The 197Au Mössbauer spectrum of Sr2AuIn7 (P4mm) was studied in r2SCAN meta-GGA, where its quadrupole splitting (Au) equals -1.33 mm/s, its field gradient Vzz (Au) equals -12.6 ×10²¹ V/m² and its field gradient's asymmetry (Au) equals 0.00.